Q: What does DFT (r2SCAN) give for tetragonal YOF [P4/nmm] (+3% shear strain between [110] and [001]) (remark: doubtful: the differences between the cells may be largely numerical noise or rounding)?
A: The static permittivity is 14.

Q: What does PBEsol+DMFT give for Ni3Fe [I4/mmm]?
A: The largest lasting moment of a d shell in the paramagnet is 2.415 μB and the largest instantaneous moment of a d shell is 2.677 μB.